[r²SCAN+D4+SOC] monoclinic MgBrAt (C2/m): V/N = 33.0 Å³ per atom
[r²SCAN] PdNi3 (R-3m): V/N = 11.8 Å³ per atom
[PBEsol] orthorhombic ordered CdSe₀.₂₅Te₀.₇₅ (Amm2): V/N = 32.7 Å³ per atom
[r²SCAN] tetragonal MgCaGe (P4/nmm): V/N = 23.6 Å³ per atom
[WC] orthorhombic ordered Cd₀.₇₅Hg₀.₂₅Se₀.₂₅S₀.₇₅ (Amm2): V/N = 25.4 Å³ per atom
[PET-OMAD-S (machine-learned potential)] tetragonal Zn₂Cu₄Ca (I4/mmm): V/N = 14.2 Å³ per atom
[r²SCAN] monoclinic ordered NiCoSi₀.₇₅Ge₀.₂₅ (Pm): V/N = 10.7 Å³ per atom
[PBEsol] Ba2CoB2O6 (C2/m) (remark: not the ground state): V/N = 12.2 Å³ per atom
[PBEsol] tetragonal Nb₄Ta₅Zr (P4/mmm): V/N = 18.1 Å³ per atom
[r²SCAN+D3(BJ)] orthorhombic VCu₂Se₂S₂ (Cmm2): V/N = 21.5 Å³ per atom
[PBEsol] Pt3Ni7 (Pmm2): V/N = 12.0 Å³ per atom
[HSE06] Sc4ZrTaCo6 (I4/mmm): V/N = 16.2 Å³ per atom
[PET-OMat-S (machine-learned potential)] orthorhombic Al₅PtWNb (Pmm2): V/N = 15.6 Å³ per atom
[LDA] Al2SiS (I-42d): V/N = 21.1 Å³ per atom
[r²SCAN] tetragonal ZrCd₂O₄ (P4₃22): V/N = 14.4 Å³ per atom
[PET-MAD-S 1.6+D3(BJ) (machine-learned potential)] monoclinic Al₃In₂Sc₂N₇ (Cm): V/N = 10.3 Å³ per atom